wurtzite-type GaN with scandium substituted on 25% of the cation sites ((0001) film at -1% biaxial strain, one quasi-random Ga36Sc12N48 cell, single domain) was studied in DFT-LDA (remark: the same calculation in r2SCAN+rVV10 missed its lab check), where its d33,f (clamped film, out-of-plane) equals 4.39 pm/V.
ZrO2 (Pca2₁) doped with Si at 6.25% of the cation sublattice ((111) film at +1% biaxial strain, one quasi-random Zr30Si2O64 cell, single domain, axis 1 the long one and 3 along the polarization as counted from fluorite) was studied in GGA-PBEsol (remark: not checked against measurements), where its d33,f (clamped film, out-of-plane) equals 0.84 pm/V.
wurtzite GaN with Mg on 8.33% of the cation sites and Ti on 8.33% of the cation sites ((0001) film at -2% biaxial strain, one quasi-random Ga40Mg4Ti4N48 cell, single domain) was studied in DFT-LDA (remark: the same calculation in r2SCAN+rVV10 missed its lab check), where its d33,f (clamped film, out-of-plane) equals 1.86 pm/V.
polar orthorhombic (Pca21) Hf0.5Zr0.5O2 with V on 12.5% of the cation sites and compensating vacancies on 3.12% of the cation sites (stress-free, one quasi-random Zr14Hf13V4O64 cell, single domain, axis 1 the long one and 3 along the polarization as counted from fluorite) was studied in r²SCAN (remark: not checked against measurements; the polar phase is strongly distorted), where its clamped-film piezoelectric coefficient d33,f along c equals -7.88 pm/V.
Within HSE, polar orthorhombic (Pca21) HfO2 with Cr on 18.8% of the cation sites and compensating vacancies on 4.69% of the O sites (stress-free, one quasi-random Hf26Cr6O61 cell, single domain, axis 1 the long one and 3 along the polarization as counted from fluorite) (remark: not checked against measurements) is found to have a clamped-film piezoelectric coefficient d33,f along c of -7.71 pm/V.
Within DFT-LDA, calcium-doped Hf0.5Zr0.5O2 in the polar Pca2_1 phase, Ca on 3.12% of cation sites with compensating V_O on 1.56% of O sites ((111) film at 0% biaxial strain, one quasi-random Zr16Hf15CaO63 cell, single domain, axis 1 the long one and 3 along the polarization as counted from fluorite) (remark: not checked against measurements) is found to have a d33,f (clamped film, out-of-plane) of -1.63 pm/V.
HfO2 (Pca2₁) doped with Ce at 12.5% of the cation sublattice ((001) film at 0% biaxial strain, one quasi-random Hf28Ce4O64 cell, single domain, axis 1 the long one and 3 along the polarization as counted from fluorite) was studied in DFT-LDA (remark: not checked against measurements), where its d33,f (clamped film, out-of-plane) equals -4.07 pm/V.
Within DFT-LDA, scandium-doped Hf0.5Zr0.5O2 in the polar Pca2_1 phase, Sc on 6.25% of cation sites with compensating V_O on 1.56% of O sites ((001) film at +1% biaxial strain, one quasi-random Hf15Zr15Sc2O63 cell, single domain, axis 1 the long one and 3 along the polarization as counted from fluorite) (remark: not checked against measurements) is found to have a d33,f (clamped film, out-of-plane) of -4.57 pm/V.